We ran DD-PBE0 on HSE06 geometries on a substitutional Pd impurity at the Sn site in rutile tin dioxide (charge -1, spin 1/2, about C2h symmetry, nucleus: Sn with 6 O at 1.99 to 2.08 Å, 3.72 Å from the atom with the most spin, mean of 2 alike) (remark: rough, as it's sensitive to the k-mesh; the isotropic part lacks core polarization) and found that its isotropic ¹¹⁹Sn hyperfine coupling a is -56.0 MHz and its axial ¹¹⁹Sn hyperfine coupling b (A∥ = a + 2b) is -5.41 MHz.